Formula	Space group	System	Theory	Remark	Result
amorphous In-Ga-Zn oxide (In:Ga:Zn = 1:2:1)	-	99 O atoms, defect-free, quenched sample 4	LAK on r2SCAN geometries	such values missed their lab check; a learned potential made the glass	all-site mean magnitude of C_Q (e²qQ/h) for ¹⁷O 4.07 MHz; mean absolute ¹⁷O quadrupolar coupling constant C_Q over the 65 sites coordinated by 3 metal atoms 4.83 MHz; mean absolute ¹⁷O quadrupolar coupling constant C_Q over the 33 sites coordinated by 4 metal atoms 2.51 MHz
2H-WSe2	P63/mmc	N on Se's site next to interstitial H, 2H polytype, at the measured lattice, charge 0, atom: N with 1 H at 1.02 Å and 3 W at 2.10 Å, part of the defect	DFT (r2SCAN)	-	ground-state Bader charge of N -1.38 e
cubic (zinc blende) GaN with 2.08% cation substitution by Be and 2.08% anion substitution by O	-	fully relaxed Ga₄₇BeN₄₇O supercell, one special quasi-random structure	r2SCAN+rVV10	the same calculation in HSE06 missed its lab check	computed bandgap energy (counting any defect levels) 2.21 eV
amorphous In-Ga-O with In:Ga = 1:1	-	O atom (bonded to 1 In and 2 Ga; 3.51 Å from the defect) at an O vacancy holding one H (charge -1; as H on metal; the missing O was bonded to 1 In and 2 Ga; nearest metals In at 1.5 Å, Ga at 1.7 Å, Ga at 2.7 Å, Ga at 3.5 Å and In at 3.7 Å)	DFT (r2SCAN)	not checked against measurements; a learned potential made the glass; metals trap two of the electrons, and in HSE06 such forms are almost never as stable as charge +1; without the cell's charged background, about 0.2 eV higher per unit of positive charge; with the core hole its sign may differ	O 1s BE shift (initial state only) vs. mean O BE of the defect-free film -0.33 eV; initial-state O 1s core-level binding energy shift relative to the same atom in the defect-free structure -0.20 eV